First-principles data

At the RPA@r²SCAN level, silicon monotelluride (SiTe) in No. 216 shows an energy relative to the Cmc21 structure of 760.0 meV/atom.